Computed values

Compound	Symmetry	Theory	Remark	Mixing energy relative to CsKCl2 and NaKCl2 in the Cmcm structure [meV atom⁻¹]
CsNaK2Cl4	Amm2, no. 38	PET-MAD-S 1.6 (machine-learned potential)	doubtful: the cell and its end members may not have kept one structure	47.40